Computed values

Within rev-vdW-DF2//r2SCAN+rVV10, the etch reaction CaF2(s) + 2 CO(g) → CaF2(CO)2(g) of CaF$_2$ bulk phase [Fm-3m] (remark: only r2SCAN+rVV10 has a lab check's verdict) is found to have an overall reaction energy per atom removed of 3.43 eV.
The etch reaction SrF2(s) + iPrOH(g) → SrF(OiPr)(g) + HF(g) of SrF$_2$ bulk phase [Fm-3m] was studied in RPBE//r2SCAN+rVV10 (remark: only r2SCAN+rVV10 has a lab check's verdict), where its overall reaction energy per atom removed equals 4.02 eV.
Within r2SCAN+rVV10, the etch reaction FeF3(s) + 2 Hacac(g) → FeF(acac)2(g) + 2 HF(g) of FeF$_3$ bulk phase [R-3c] is found to have an overall reaction energy per atom removed of 1.74 eV.
The reaction Hf* + 4 F* + 4 NH3(g) → Hf vacancy + Hf(NH2)4(g) + 4 HF(g) at a top Hf atom (originally bonded to 6 F) on HfF$_4$ (100) (1.52 nm² cell) was studied in r2SCAN+rVV10 (remark: this method missed its lab check on which materials etch), where its overall reaction energy per atom removed equals 8.69 eV.